Calculations on Li3FeP8O24 [C2] with r²SCAN+U yield a volume magnetization μ0M of 0.19 T and a degree of spin polarisation at the Fermi energy of -100 %.

Calculations on Na3ScPu2Se6 [C2/m] with r²SCAN+rVV10 yield a volume magnetization μ0M of 0.39 T.

With DFT (r2SCAN), we obtain for Sr3TaO6 [C2/m] a volume magnetization μ0M of 0.075 T and a degree of spin polarisation at the Fermi energy of -100 %.

With r²SCAN+U, we obtain for Cr2NbV3(PO4)6 [P1] a volume magnetization μ0M of 0.052 T.

With r²SCAN+rVV10, we obtain for C14H38N8NiO12 [P-1] a volume magnetization μ0M of 0.040 T.

With DFT (r2SCAN), we obtain for SrCrNpO6 [P-31c] a volume magnetization μ0M of 0.27 T.

With DFT (r2SCAN), we obtain for Na2MnScS4 [P2/m] a volume magnetization μ0M of 0.30 T and a degree of spin polarisation at the Fermi energy of 100 %.

Calculations on GdRh3 [P63/mmc] with DFT (r2SCAN) yield a volume magnetization μ0M of 1.18 T and a degree of spin polarisation at the Fermi energy of 3 %.

Calculations on Ti3Co2Cu [P4/mmm] with DFT (r2SCAN) yield a volume magnetization μ0M of 0.14 T and a degree of spin polarisation at the Fermi energy of 39 %.

Calculations on K3MnF6 [P21/c] with r²SCAN+U yield a volume magnetization μ0M of 0.28 T.

Calculations on Ba8Ag2Ge [Cm] with DFT (r2SCAN) yield a volume magnetization μ0M of 0.032 T and a degree of spin polarisation at the Fermi energy of 10 %.

With DFT (r2SCAN), we obtain for KSr(CO3)2 [C2/c] a volume magnetization μ0M of 0.078 T and a degree of spin polarisation at the Fermi energy of -100 %.

Calculations on Mg4NiO5 [C2/m] with r²SCAN+U yield a volume magnetization μ0M of 0.25 T.

Calculations on Ti6TaSn3 [P21/m] with DFT (r2SCAN) yield a volume magnetization μ0M of 0.036 T and a degree of spin polarisation at the Fermi energy of -14 %.

Calculations on CuMoF6 [P-1] with r²SCAN+U yield a volume magnetization μ0M of 0.11 T.

Calculations on Na3LiCoTeO6 [C2] with r²SCAN+U yield a volume magnetization μ0M of 0.27 T.

With r²SCAN+U, we obtain for Ag2MnAuCl8 [P-1] a volume magnetization μ0M of 0.16 T.

Calculations on NiPd5Ga2 [Pbam] with DFT (r2SCAN) yield a volume magnetization μ0M of 0.14 T and a degree of spin polarisation at the Fermi energy of -48 %.

With r²SCAN+rVV10, we obtain for C16H20Br6N6O2Re [P-1] a volume magnetization μ0M of 0.057 T.

With DFT (r2SCAN), we obtain for Y6RhSn2 [P-62m] a volume magnetization μ0M of 0.12 T and a degree of spin polarisation at the Fermi energy of 52 %.

With DFT (r2SCAN), we obtain for Cr3Ru [P4/mmm] a volume magnetization μ0M of 0.44 T and a degree of spin polarisation at the Fermi energy of 79 %.

Calculations on MnCu3 [I4/mmm] with DFT (r2SCAN) yield a volume magnetization μ0M of 0.98 T and a degree of spin polarisation at the Fermi energy of -9 %.

With DFT (r2SCAN), we obtain for ScRu2B3 [Cmcm] a volume magnetization μ0M of 0.014 T and a degree of spin polarisation at the Fermi energy of 45 %.

With DFT (r2SCAN), we obtain for YZr2Zn9 [R-3m] a volume magnetization μ0M of 0.13 T and a degree of spin polarisation at the Fermi energy of -23 %.

Calculations on Yb2O2(SO4) [C2/c] with DFT (r2SCAN) yield a volume magnetization μ0M of 0.23 T.

With DFT (r2SCAN), we obtain for CeRuAsO [P4/nmm] a volume magnetization μ0M of 0.14 T and a degree of spin polarisation at the Fermi energy of 63 %.

Calculations on TlFeCrS3 [P21/m] with DFT (r2SCAN) yield a volume magnetization μ0M of 0.092 T and a degree of spin polarisation at the Fermi energy of -100 %.

Calculations on NiPdPt2 [P4/mmm] with DFT (r2SCAN) yield a volume magnetization μ0M of 0.35 T and a degree of spin polarisation at the Fermi energy of -39 %.

Calculations on Ba5Ti4TaO15 [Cmmm] with r²SCAN+U yield a volume magnetization μ0M of 0.036 T and a degree of spin polarisation at the Fermi energy of 92 %.

With r²SCAN+rVV10, we obtain for Rb4Ce3InSe8 [R-3m] a volume magnetization μ0M of 0.066 T and a degree of spin polarisation at the Fermi energy of 85 %.

Calculations on Na4Mn3PaSe8 [R-3m] with DFT (r2SCAN) yield a volume magnetization μ0M of 0.44 T and a degree of spin polarisation at the Fermi energy of 100 %.

With DFT (r2SCAN), we obtain for TlCu2F8 [I422] a volume magnetization μ0M of 0.083 T and a degree of spin polarisation at the Fermi energy of 100 %.